First-principles data

At the r2SCAN+rVV10 level, a Si atom (in Cl2Si; bonded to 2 Cl, and to 3 Rh of the surface) of reacted SiH2Cl2 (split into Cl2Si (on Rh) and 2 × H (on Rh)) on pristine Rh(111) (coverage 1.01 per nm²) (remark: other products may be lower) shows a shortest Si-Cl bond distance of 2.05 Å, a distance from Si to its farthest bonded Cl neighbor of 2.16 Å, a shortest Si–Rh_surf bond distance of 2.26 Å, a longest Si–Rh bond length to the surface of 2.74 Å and a vertical offset Δz from the highest non-H atom of the pre-adsorption surface of 1.9 Å.
According to r2SCAN+rVV10, a Si atom (in Cl4Si2; bonded to 2 Cl and Si, and to Ni of the surface) of reacted Si2Cl6 (split into Cl4Si2 (on Ni and Si) and 2 × Cl (on Si)) on bare (010) surface of NiSi (space group Pnma, b < a and b < c) (coverage 0.89 per nm²) (remark: the thin slab distorts; the surface is metastable, as it has a lower form; other products may be lower) has a shortest Si-Cl bond distance of 2.07 Å, a distance from Si to its farthest bonded Cl neighbor of 2.13 Å, a r(Si-Si) of 2.37 Å, a Si(adsorbate)-Ni(surface) bond distance of 2.20 Å and a vertical offset Δz from the highest non-H atom of the pre-adsorption surface of 2.1 Å.